DFT (PBEsol) run on La₂PtAs (010) surface (#63), film thickness 11.8 Å finished: surface energy = 0.63 J/m2
AM05 run on Mg₅Bi (101̄0) surface (#189), film thickness 19.2 Å (remark: doubtful: it includes the strain energy of another functional's geometry) finished: surface energy = 0.81 J/m2
MS1 run on LaAuSi (112̄0) surface (#187), film thickness 8.6 Å (remark: doubtful: it includes the strain energy of another functional's geometry) finished: surface energy = 1.22 J/m2
BEEF-vdW run on Sr₂As (100) surface (#139), film thickness 11.9 Å (remark: doubtful: it includes the strain energy of another functional's geometry) finished: surface energy = 0.47 J/m2
DFT (LDA) run on In5PAs4 (Imm2), (100) surface, 8.5 Å film (remark: doubtful: it includes the strain energy of another functional's geometry) finished: surface energy = 0.66 J/m2
PET-OMat-S (machine-learned potential) run on Co5Ni (P-62m), (10-10) surface, 11.1 Å film finished: surface energy = 2.61 J/m2
DFT (r2SCAN) run on Au₆In₃Sb₂ (010) surface (#14), film thickness 11.3 Å finished: surface energy = 0.47 J/m2
EAM (force field) run on CoPt₂Ni₃ (101̄0) surface (#164), film thickness 9.1 Å finished: surface energy = 2.37 J/m2
DFT (PBEsol) run on YbCeSe₃ (110) surface (#63), film thickness 3.8 Å finished: surface energy = 0.69 J/m2
SevenNet-l3i5 (machine-learned potential) run on WRuO₄ (010) surface (#65), film thickness 10.3 Å finished: surface energy = 0.80 J/m2
PET-MAD-S 1.6 (machine-learned potential) run on Mg5Y (R32), (10-10) surface, 4.8 Å film finished: surface energy = 0.74 J/m2
PBEsol+SOC run on rocksalt NpS (001) surface, film thickness 8.1 Å finished: surface energy = 1.19 J/m2
PET-OMat-S (machine-learned potential) run on SrAuBi (112̄0) surface (#186), film thickness 12.1 Å finished: surface energy = 0.50 J/m2
PET-MAD-S 1.6 (machine-learned potential) run on Ti6RuCu5 (Cmm2), (010) surface, 6.5 Å film finished: surface energy = 1.93 J/m2
hybrid DFT (HSE06) run on AuNiSb (110) surface (#216), film thickness 10.6 Å (remark: doubtful: it includes the strain energy of another functional's geometry) finished: surface energy = 0.92 J/m2
HISS run on Pt₂Pd₇ (112̄0) surface (#162), film thickness 4.8 Å (remark: doubtful: it includes the strain energy of another functional's geometry) finished: surface energy = 1.61 J/m2
WC run on SrCa₂Au₃ (101) surface (#123), film thickness 6.9 Å finished: surface energy = 1.10 J/m2
MACE-MPA-0 (machine-learned potential) run on ZrCoGe (P4/nmm), (001) surface, 12.8 Å film finished: surface energy = 1.50 J/m2
DFT (LDA) run on CsLiZrF₆ (112̄0) surface (#149), film thickness 8.2 Å (remark: doubtful: it includes the strain energy of another functional's geometry) finished: surface energy = 0.74 J/m2
DFT (PBEsol) run on Cd₂SPo (110) surface (#122), film thickness 6.7 Å finished: surface energy = 0.31 J/m2
HISS run on MoCu (110) surface (#123), film thickness 7.2 Å (remark: doubtful: it includes the strain energy of another functional's geometry) finished: surface energy = 2.24 J/m2
hybrid DFT (HSE06) run on BaCaF2 (R-3m), (10-10) surface, 3.8 Å film (remark: doubtful: it includes the strain energy of another functional's geometry) finished: surface energy = 0.42 J/m2
DFT (r2SCAN) run on ZrAu₂Ga (110) surface (#225), film thickness 11.6 Å finished: surface energy = 1.12 J/m2
DFT (r2SCAN) run on FeCo₅ (101̄0) surface (#164), film thickness 10.2 Å (remark: doubtful: it includes the strain energy of another functional's geometry) finished: surface energy = 3.06 J/m2
BEEF-vdW run on In4GeS3 (I4/mmm), (100) surface, 8.4 Å film (remark: doubtful: it includes the strain energy of another functional's geometry) finished: surface energy = 0.32 J/m2
DFT (PBEsol) run on Fe₃Pt (100) surface (#139), film thickness 9.1 Å finished: surface energy = 2.55 J/m2
DFT (PBEsol) run on CuI₂Br (110) surface (#11), film thickness 11.2 Å finished: surface energy = 0.16 J/m2
PET-MAD-S 1.6 (machine-learned potential) run on Pt₂AuCu (112̄0) surface (#194), film thickness 6.9 Å finished: surface energy = 1.82 J/m2
rev-vdW-DF2 run on Ca2AgAuAs2 (P-6m2), (11-20) surface, 8.8 Å film (remark: doubtful: it includes the strain energy of another functional's geometry) finished: surface energy = 0.92 J/m2
hybrid DFT (HSE06) run on Ga₂AlB₂As₅ (112̄0) surface (#160), film thickness 7.5 Å (remark: doubtful: it includes the strain energy of another functional's geometry) finished: surface energy = 0.52 J/m2
DFT (PBEsol) run on HfTaGaC (101̄0) surface (#164), film thickness 13.7 Å finished: surface energy = 2.89 J/m2
DFT (r2SCAN) run on Mg₂Sc₆N (111) surface (#225), film thickness 5.2 Å finished: surface energy = 1.29 J/m2